Calculated properties

MACE-MPA-0 (machine-learned potential) predicts that Ti4AlN2S (#187) has a B0 of 168 GPa. HSE06 predicts that AlMo5 (#65) has a B0 of 245 GPa. PBEsol gives Al4NP2As (#115) a B0 of 98 GPa. EAM (force field) gives Ti4Co7Ni (#10) a B0 of 157 GPa. MACE-MPA-0 (machine-learned potential) predicts that Ta4NbCN4 (#156) has a B0 of 357 GPa. HSE06 predicts that LaRuIrP2 (#119) has a B0 of 139 GPa. HSE06 gives WPt5 (#189) a B0 of 303 GPa. PET-OMat-S (machine-learned potential) predicts that SrCdAgSn2 (I-4m2) has a B0 of 43 GPa. PBEsol gives BaGe2Sn3 (#191) a B0 of 47 GPa. PBEsol predicts that Cs2PoI6 (#87) has a B0 of 11 GPa. PET-OMAD-S (machine-learned potential) gives NbRhPb (#216) a B0 of 143 GPa. LDA gives CoAl2 (#225) a B0 of 131 GPa.